Simulation summary

Calculations on Cl6Cs2CuMn (100) [I4/mmm] (film 10.8 angstroms in thickness) with HSE yield a total magnetic moment per atom of 0.40 μ_B/atom.
With r2SCAN+SOC, we obtain for the (110) surface of Hf3MoRu2 [P4/mmm] (9.1 Å film) a work function of 4.41 eV.
Calculations on AlIn5Ni10 [Immm] with r²SCAN yield a formation energy from the elements of -0.14 eV per atom.
With AM05+U, we obtain for La_Sr (site 1 of 2) in BrClCuO2Sr2 [I4mm] (substitution level 1/10) a density of electronic states g(E) within roughly 0.4 eV on either side of the Fermi level of 0.099 states/eV per atom.
With HSE12s, we obtain for Ni5Pd (10-10) [P-62m] (film 7.5 angstroms in thickness) (remark: doubtful: it includes the strain energy of another functional's geometry) a γ_surf of 1.19 J m⁻².
With HSE, we obtain for AlMg3Pd4 [Im-3m] a density of electronic states g(E) within roughly 0.4 eV on either side of the Fermi level of 0.300 states/eV per atom.
With SCAN+rVV10, we obtain for the (010) surface of Ca2MgPd2 [Immm] (11.7 Å film) a work function of 3.33 eV.
With GGA-PBEsol, we obtain for neutral V_Ga in Ga2Hf5Ir [Fmmm] (supercell of 32 atoms) a density of electronic states g(E) within roughly 0.4 eV on either side of the Fermi level of 1.009 states/eV per atom.
Calculations on NbAl8 [R3m] (far pair) with vdW-DF3-opt1 (remark: doubtful: it includes the strain energy of another functional's geometry) yield a pair binding energy (negative = bound) of 0.286 eV.
With GGA-PBEsol, we obtain for GeRu2SiY [I4mm] (remark: without LO-TO splitting) a highest optical phonon frequency at Γ of 402 1/cm.
With r²SCAN, we obtain for Cl3Rb (100) [P-1] (film 11.0 angstroms in thickness) a γ_surf of 0.07 J m⁻².
With optB88-vdW, we obtain for Hf_Zr (13-fold site) in Co2Si4Zr3 [C2/m] (substitution level 1/9) a density of electronic states g(E) within roughly 0.4 eV on either side of the Fermi level of 0.603 states/eV per atom.